When a Zn atom (bonded to 4 O; 3.70 Å from the defect) at an O vacancy (charge +2; the missing O was bonded to 4 Zn; nearest metals Zn at 2.4 Å, Zn at 2.5 Å, Zn at 2.5 Å, Zn at 2.7 Å and Zn at 3.6 Å) in amorphous Ga-Zn-O with Ga:Zn = 1:5 is calculated with r2SCAN (remark: not checked against measurements; a learned potential made the glass; without the cell's charged background, about 0.2 eV higher per unit of positive charge; with the core hole its sign may differ), the initial-state Zn 1s binding energy relative to the average for zinc in the defect-free film is 0.30 eV and the initial-state zinc 1s core-electron binding energy minus that of the same atom without the defect is 0.34 eV.
When the initial uptake of HfI4 after the inhibitor butanal (100 Pa; a full layer wherever it stays) on bare Ru(0001) versus amorphous SiO2 with 4.1 OH per nm² (precursor at 10 Pa) is calculated with transition-state theory on r²SCAN+rVV10 (no better than guessing on published processes) (remark: this method missed its lab check on sticking probabilities; first steps on ideal surfaces, not a film's selectivity; one patch of a glass that a learned potential made; the reference surface relaxed to a lower form; the slab has a lower form; this approach missed its lab check on selectivity; uptake on Ru(0001) is rough), the log10 of the relative uptake rate on Ru(0001) versus SiO₂ at 150 °C is -2.5 and the log10 of the relative uptake rate on Ru(0001) versus SiO₂ at 250 °C is -3.0.
We ran PBEsol ΔSCF on HSE06 geometries on an O atom (bonded to 1 H at 0.97 Å and 2 Hf at 2.23 to 2.25 Å; bonded to the added H; at the interface) at interstitial H (charge +1; 0.4 Å into the amorphous HfO2 from the interface) in a stack of amorphous HfO2 on amorphous InGaZnO4 (remark: atoms' shifts narrowly missed their lab check; one small model of the interface; includes a wider rearrangement of the stack) and found that its O 1s core-level shift relative to the same atom in the defect-free structure is 1.39 eV, its initial-state contribution to the O 1s core-level shift relative to the same atom without the defect is 0.71 eV and its final-state (screening) contribution to the O 1s binding energy shift relative to the same atom in the defect-free structure is 0.68 eV.
When In2 cluster adsorbed on clean alpha-Al₂O₃(0001) (most favorable adsorption geometry found, cluster unreacted with the surface) is calculated with HSE06+D3(BJ)//r²SCAN+rVV10 (remark: the same calculation in r2SCAN+rVV10 missed its lab check), the energy released per atom when isolated adatoms aggregate into the cluster (positive if exothermic) is 0.36 eV, the single-atom removal energy, referenced to an isolated adatom on the surface is 0.73 eV and the average energy per atom needed to remove all atoms of the cluster from the surface to vacuum as free atoms is 2.11 eV.
We ran PBE0-D4//rev-vdW-DF2 on solid Sn(OCH2tBu)2 (molecules joined by long bonds, space group P1, 2 formula units per primitive cell) (remark: the same calculation in rev-vdW-DF2 missed its lab check on differences between like compounds; the molecule's bonding changes as it leaves the crystal) and found that its static sublimation energy without vibrational contributions is 166.7 kJ mol⁻¹, its molar enthalpy of sublimation at T = 298 K is 162.8 kJ mol⁻¹ and its dispersion component (D4) of the static energy of sublimation is 102.5 kJ mol⁻¹.
When the dissociation step *CCHC(C)CHC → *CCHCCHC + *C on the (101̄1) facet of Ru is calculated with harmonic transition-state theory on optB88-vdW//rev-vdW-DF2 (remark: the same calculation in rev-vdW-DF2 missed its lab check on barriers), the lg(k_fwd/s⁻¹) at 200 °C is -3.4, the lg(k_fwd/s⁻¹) at 300 °C is -0.4, the lg(k_fwd/s⁻¹) at 400 °C is 1.7 and the log10 kb (s⁻¹ per site, unit coverages) at 300 °C is -1.8.
We ran CCSD(T)//ωB97X-D3(BJ) on the electron-induced loss of a singly charged hydrogen cation from gas-phase GeHI leaving neutral GeI and 2 free electrons (remark: not checked against measurements) and found that its thermochemical threshold Eth(0 K) is 16.35 eV.
When Bᵢ in monoclinic hafnium dioxide is calculated with DD-RSH-CAM (remark: a lower state may be missing; a further charge may be stable; this method missed its lab check), the max. stable charge state q is 3 e and the minimum stable charge q_min is -1 e.